Simulation summary

MnFeCo2 in Fm-3m | Meep, on r2SCAN | dense L/S contrast of the mask: 93.1 % | mask ΔBF between two pitches: 14.6 nm
Gd4NaS5(010) in Immm, orthorhombic | DFT-r2SCAN | workfunction: 2.28 eV
M′-type NdO4Ta | DFT-HSE06 (remark: 4f levels left out) | calculated smallest direct band-gap energy E_g,dir: 5.96 eV
Mg2SnSiAs4 in I-4 | DFT-r2SCAN | electronic dielectric permittivity ε_el (r2SCAN meta-GGA): 9.23
Na3O4Sb in P2/c, monoclinic | full matrix elements in PBEsol, on HSE06's bands | mobility of electrons from a full-matrix-element calculation: 62 cm2/V·s
LaMg2Ni9 in R-3m, rhombohedral | DFT-r2SCAN | shear modulus μ: 65 GPa | Young's modulus: 169 GPa
AgMgGaTe3 in Cm | DFT-r2SCAN | volume per atom: 31.8 Å³ per atom
In2O9Sc4 in P-3c1, trigonal | DFT-HSE06 | κ_ph(300 K) along a from HSE06 Boltzmann transport calculations: 9.04 W m-1 K-1 | b-axis lattice thermal conductivity at 300 K (HSE06, phonon BTE): 9.04 W m-1 K-1 | HSE06 κ_ph(300 K) along the crystallographic c axis from the Peierls–Boltzmann equation: 9.71 W m-1 K-1 | MFP below which phonons contribute 50% of κ_lat at 300 K (HSE06, BTE): 99.0 nm | average isotopically pure lattice thermal conductivity at 300 K (BTE, HSE06): 9.32 W m-1 K-1 | HSE06-BTE ratio of four-phonon to total scattering for heat-conducting modes at T = 300 K: 4.0 %
LaPaTe4 in R-3m, rhombohedral | r2SCANh | high-frequency dielectric constant: 11.68 | minimum optical phonon frequency at q = 0: 45 cm-1 | highest zone-centre phonon wavenumber with the longitudinal-optical (LO) correction: 171 cm-1
CrLiO4Ti in P4322, tetragonal | r2SCAN+U | net spin moment: 0.00 μB/atom
CuIn3Se5(01-1) in P1, triclinic | r2SCAN+rVV10 | surface energy: 0.58 J/m2
F6MgNi2 in P-31m, trigonal | r2SCAN+U | r2SCAN+U BTE phonon MFP at 50% thermal conductivity accumulation at 300 K: 23.1 nm | r2SCAN+U BTE 4ph share of heat-carrying phonon scattering at T = 300 K: 6.0 %
Cd5Te4S in R3m | r2SCAN+rVV10 | ρ_calc: 5.63 g/cm^3 | E_hull (compound itself excluded from the hull): 31 meV atom⁻¹ | cohesive energy: 2.51 eV per atom
CdMg2Se3 in Cc, monoclinic | HSEsol | net spin moment: 0.00 μB/atom
ScSb in P63/mmc | r2SCAN+rVV10 | net spin moment: 0.00 μB/atom
Cu2ScTe3 in C2/m, (10-1) surface | r2SCAN+rVV10 | surface energy: 0.42 J/m2